Simulation summary

Formula & Case & Theory & Remark & A$_{iso}$(¹³C) [MHz] & b(¹³C) (where A∥ = a + 2b) [MHz] \\
\hline
4H-carborundum & substitutional vanadium on the Si site complexed with substitutional Mg on the Si site, 4H polytype, charge -2, spin 1/2, on the quasi-cubic site of Si and the quasi-cubic site of Si, about C1 symmetry, nucleus: C with 2 Si at 1.81 to 1.82 Å, 1 V at 1.85 Å and 1 Mg at 2.11 Å, 1.85 Å from the atom with the most spin & r²SCAN on HSE06 geometries & in a test radical the isotropic part was over 25% off the all-electron value & -25.8 & -5.18 \\